crystal	symmetry	case	functional	remark	result
Hg3STe2	P3m1	-	PET-OMat-S (machine-learned potential)	-	lowest optical phonon at the zone centre (negative if imaginary) 18.58 cm⁻¹
NaLiCuPS4	I-4	+1.6% biaxial strain in the (001) plane	r²SCAN+D3(BJ)	-	lowest optical phonon at the zone centre (negative if imaginary) 75.66 cm⁻¹; mean electronic relative permittivity 5.189; long-wavelength refractive index (mean over directions) 2.278; birefringence (extraordinary less ordinary index) -0.042
CsKBr2	R-3m	at a pressure of 1 GPa	BLYP+D3	-	lowest optical phonon at the zone centre (negative if imaginary) 60.31 cm⁻¹
La2FeSn	R3m	-	PET-OMat-S (machine-learned potential)	not the ground state	lowest optical phonon at the zone centre (negative if imaginary) 96.58 cm⁻¹
CoPt4Ni	P4/mmm	+2.25% uniaxial strain along [100], other dimensions held	PBEsol	-	lowest optical phonon at the zone centre (negative if imaginary) 64.32 cm⁻¹
RbCsAg3AuSb2	Cm	-	HSE06	-	lowest optical phonon at the zone centre (negative if imaginary) 24.17 cm⁻¹
tantalum monoarsenide	I41md	+1.5% [001] uniaxial strain	SevenNet-0+D3(BJ) (machine-learned potential)	-	lowest optical phonon at the zone centre (negative if imaginary) 84.23 cm⁻¹
WTeCl4	P-1	-	HSE06+D3(BJ)	-	lowest optical phonon at the zone centre (negative if imaginary) 31.51 cm⁻¹
Mg2CdHg4Se7	R3m	-	PET-OMat-S+D3(BJ) (machine-learned potential)	-	lowest optical phonon at the zone centre (negative if imaginary) 14.81 cm⁻¹
Li2CuBi	Cmcm	-	PBEsol	-	lowest optical phonon at the zone centre (negative if imaginary) 39.59 cm⁻¹
TaNiCu2	P4mm	-	MACE-MPA-0 (machine-learned potential)	doubtful: it relaxed to a cell whose proportions differ from the given one's by over 8%	lowest optical phonon at the zone centre (negative if imaginary) 85.88 cm⁻¹
Pd5GeP	P4/mmm	-	HSE06	-	lowest optical phonon at the zone centre (negative if imaginary) 75.70 cm⁻¹
TiIrCoAl	F-43m	-	r2SCAN	-	lowest optical phonon at the zone centre (negative if imaginary) 193.1 cm⁻¹
Cs2FCl	R-3m	-	SevenNet-0 (machine-learned potential)	-	lowest optical phonon at the zone centre (negative if imaginary) 39.98 cm⁻¹
CaAg3Ga2	Cmmm	-	PET-OMAD-S (machine-learned potential)	-	lowest optical phonon at the zone centre (negative if imaginary) 49.30 cm⁻¹
Ru3Rh2Ag	P3m1	-	PBEsol	-	lowest optical phonon at the zone centre (negative if imaginary) 64.05 cm⁻¹; resistivity from phonons at 300 K (in the basal plane) 12.31 μΩ cm; electron-phonon coupling constant λ 0.610; electrons' mean free path at 300 K 4.470 nm